Q: What does GW (G₀W₀@r2SCAN) give for Te substituting for Se in Pb4S3Se in Pmmm (1 in 4)?
A: The calculated largest spacing between adjacent energy levels near the Fermi level is 0.728 eV and the calculated energy gap between occupied and unoccupied states is 0.728 eV.

Task: estimate the PBEsol result for a neutral Mo vacancy (V$_{\mathrm{Mo}}$) (site 3 of 3) in TiMo$_3$C$_2$N$_2$ in P3m1 (32-atom cell, chemical potentials of the pure elements).
Answer: ΔE$_f$ 3.83 eV

Q: What does PBEsol give for a (110)-oriented surface of L21 InCu$_{2}$Er (9.2 Å thick film)?
A: The surface energy is 1.19 J/m².

Q: What does HSE06 give for S substituting for O (site 3 of 3) in Gd2Ge2O7 in C2/m (1 in 21)?
A: The calculated largest spacing between adjacent energy levels near the Fermi level is 4.690 eV, the calculated energy gap between occupied and unoccupied states is 4.690 eV, the total magnetic moment per cell is 42 Bohr magnetons and the largest single-site spin moment (m$_{max}$) is 6.931 Bohr magnetons.

Task: estimate the vdW-DF3-opt2 result for SrMg$_4$ in I4/m.
Answer: DOS within ~0.2 eV of E$_F$ 0.504 states/eV per atom

Task: estimate the LDA result for the (110) surface of GaAsO$_4$ (gallium arsenate) in C222$_1$ (film 15.0 angstroms in thickness).
Answer: ionization energy 8.81 eV

Q: What does r2SCAN give for the (010) surface of La6CO5 in C2/m (5.5 Å film)?
A: The mean nearest-neighbor separation is 2.494 Å, the distance between the top and bottom atomic planes of the slab is 3.626 Å and the shortest interatomic contact is 2.425 Å.

Task: estimate the vdW-DF2 result for the (110) Cu$_2$HfSe$_2$Te surface in C2/m (film 11.5 angstroms in thickness).
Answer: EA 4.68 eV

Task: estimate the WC result for KMnCl3 in P4/mbm (remark: not the ground state).
Answer: magnetization M 1.00 Bohr magnetons per atom

Q: What does DD-r2SCANH give for a neutral Zn-on-Hg antisite defect (Zn$_{\mathrm{Hg}}$) in HgZn$_2$SSe$_2$ in Cm (cell size N$_{atoms}$ = 36)?
A: The calculated largest spacing between adjacent energy levels near the Fermi level is 1.753 eV and the calculated energy gap between occupied and unoccupied states is 1.753 eV.

Task: estimate the rVV10 result for a free-standing 2D crystal of MnPt$_2$Se$_6$ in C2/m (1L nanosheet).
Answer: EA 4.96 eV

Q: What does PBEsol give for AgZnVO$_4$ in I$\bar{4}$ (remark: without LO-TO splitting)?
A: The highest-frequency Γ mode without LO–TO splitting is 827 cm^-1.

Q: What does PET-OMat-S (machine-learned potential) give for BaZn2Bi2 in I4/mmm?
A: The mean atomic volume is 29.3 Å³/atom.

Task: estimate the rVV10 result for a free-standing 2D crystal of La$_2$GeI$_2$ in R$\bar{3}$m (3 layers thick).
Answer: ionization energy 4.95 eV

Q: What does HSE06 give for a thin film exposing the (100) face of Fe$_4$Ni$_5$ (~11 Å thick ({110} of the parent cubic lattice), outermost Fe replaced by Co) (remark: doubtful: the cells may be in different spin or electronic states, so their differences needn't come from the stated change)?
A: The work function φ is 4.11 eV.

Task: estimate the PBEsol result for a (110) film of CrZn4 (about 13 Å thick ({210} on the underlying cubic axes), with Ag for the outermost Zn) (remark: doubtful: the result may have an error that comes from the set-up or the analysis).
Answer: largest single-site spin moment (m$_{max}$) 3.439 Bohr magnetons